First-principles data

When a V_N defect in the vicinity of the interface between hBN and the WSe2 monolayer (1.9 Å into the h-BN from interface 1) is calculated with r2SCAN+rVV10 (remark: one site in one model; shallow levels aren't counted; includes a wider rearrangement of the stack), the lowest-energy charge state throughout the monolayer WSe2 gap is 1 e.

We ran HISS on an O dangling bond (backed by one Al and one H) with Cl in place of the O near the interface of amorphous Al2O3 on monolayer WSe2 (0.8 Å into the amorphous Al2O3 from interface 2) (remark: one site in one model; shallow levels aren't counted) and found that its lowest-energy charge state throughout the monolayer WSe2 gap is 0.00 e.

When an O vacancy near the interface of amorphous HfO2 on one-layer WSe2 (site in the amorphous HfO2 film, 2.5 Å off interface 1, CN = 3 (Hf)) is calculated with HISS (remark: one site in one model; shallow levels aren't counted; the defect moves or rebonds away from this site; a lower structure may be missing), the lowest-energy charge state throughout the monolayer WSe2 gap is 2 e.